Computed values

subsurface B interstitial in Ir(100), 1.7 B/nm², most stable site at depth ≤ 2.15 Å by BEEF-vdW on rescaled rev-vdW-DF2 geometries (remark: the same calculation in rev-vdW-DF2 missed its lab check on pure metals; the real surface reconstructs, unlike this one; a host atom moved far off its site) → absorption energy (B taken from gaseous BH3 minus 3/2 H2, negative if exothermic) -0.44 eV, energy relative to B on the surface 1.78 eV
amorphous Ga-Zn-O with Ga:Zn = 1:2, O atom (bonded to 1 Ga and 2 Zn; to 1 Ga and 3 Zn without the defect; 1.42 Å from the defect) at interstitial H (charge -1; as a hydroxyl; nearest metals Zn at 2.2 Å, Zn at 2.4 Å, Zn at 2.4 Å, Zn at 2.5 Å and Zn at 2.6 Å) by r2SCAN (remark: not checked against measurements; a learned potential made the glass; metals trap two of the electrons, and in HSE06 such forms are almost never as stable as charge +1; includes a lasting rearrangement of the glass; without the cell's charged background, about 0.2 eV higher per unit of positive charge; with the core hole its sign may differ) → initial-state O 1s binding-energy shift (relative to its element's mean in the defect-free film) -0.24 eV, initial-state O 1s binding-energy shift (relative to the same atom without the defect) -0.28 eV
Nb (Im-3m), Nb-site In impurity at the edge dislocation (b = 1/2⟨111⟩), dislocation with b = 1/2⟨111⟩ lying along ⟨112⟩ in the (110) slip plane, defect–image distance 8.0 Å along the line by PBEsol (remark: the same calculation in r2SCAN missed its lab check in other metals) → binding energy to the dislocation (positive if they attract) 0.13 eV
gaseous VBr2, name: vanadium dibromide by G0W0@ωB97X-D3(BJ)//ωB97X-D3(BJ) (remark: not checked against measurements) → binding energy of occupied level 1 (counted from the highest, with levels of like energy grouped) 9.7 eV, binding energy of occupied level 2 (counted from the highest, with levels of like energy grouped) 10.2 eV, binding energy of occupied level 3 (counted from the highest, with levels of like energy grouped) 11.0 eV, binding energy of occupied level 4 (counted from the highest, with levels of like energy grouped) 11.2 eV, binding energy of occupied level 5 (counted from the highest, with levels of like energy grouped) 11.4 eV, binding energy of occupied level 6 (counted from the highest, with levels of like energy grouped) 11.5 eV
WCl5I + HI → WCl4I2 + HCl (gas-phase protonolysis) by ωB97X-D3(BJ) → W-Cl distance (reacting bond in the first reactant) 2.29 Å, W-Cl Mayer bond order (reacting bond in the first reactant) 1.14, Hirshfeld charge on the W in the first reactant 0.53 e, H-I distance (reacting bond in the second reactant) 1.61 Å, H-I Mayer bond order (reacting bond in the second reactant) 0.99
amorphous In-Zn-O with In:Zn = 1:3, Zn atom (bonded to 4 O at 1.98 to 2.05 Å) (the lower in coupling of 2 such), quenched structure 7, no defects by LAK on r²SCAN geometries (remark: such values missed their lab check; a learned potential made the glass) → quadrupole coupling C_Q of ⁶⁷Zn 22.0 MHz
ZrN (Fm-3m), diffusion of interstitial oxygen, at 1 bar O2, assuming a dilute solution and no compound formation by PBEsol + harmonic transition-state theory on rescaled r²SCAN geometries and vibrations (remark: not checked against measurements; beyond the dilute limit, so only a formal value) → log10 of the permeability in atoms/(m s) (100 °C) -10.0
ordered Hf0.5Zr0.5O2 (Pc), nitrogen dopant on an oxygen site, O site, 2 Hf + 1 Zr neighbours at a mean 2.11 Å, net moment 0 μB at charge +1 and 1 μB at charge 0 by r2SCAN (remark: one charge is never the lowest (negative U)) → mass-weighted displacement ΔQ between the charge states (+1/0) 5.94 amu^½ Å, largest displacement of an atom between the charge states (+1/0) 0.80 Å
single Ca atom on free-standing monolayer 1H-WSe2 with one Se of the top layer substituted by O, as adsorbed, bottom-side approach by r²SCAN+rVV10 (remark: the spin state depends on the k-mesh) → Hirshfeld moment of Ca 0.69 μB, net spin moment 0.0 μB
Ga,P co-doped antipolar orthorhombic Pbca Hf0.5Zr0.5O2 with 9.38% Ga and 9.38% P on the cation sites, fully relaxed Hf13Zr13Ga3P3O64 supercell, one special quasi-random structure by LDA (remark: not checked against measurements) → energy relative to the monoclinic phase 145.8 meV per formula unit
alpha-quartz SiO2, complex formed by sodium in an interstitial position and an aluminum dopant on a silicon site, charge 0, atom: Na with 6 O at 2.16 to 2.65 Å, part of the defect by r²SCAN ΔSCF (remark: such values missed their lab check, which had only other elements) → core-level Na 1s binding-energy shift (relative to interstitial Na at charge +1) -1.21 eV, initial-state part of the Na 1s shift (relative to interstitial Na at charge +1) -1.18 eV, final-state (screening) part of the Na 1s shift (relative to interstitial Na at charge +1) -0.03 eV
I-covered Ge(100) at 6.3 I atoms/nm², starting from the clean p(2×2) buckled-dimer surface, removal of one surface atom as GeI2(g), 1.28 nm² surface cell by rev-vdW-DF2//r²SCAN+rVV10 (remark: not checked against measurements; an upper bound) → removal energy (at the easiest site found, with any ligands taken from the surface) 2.46 eV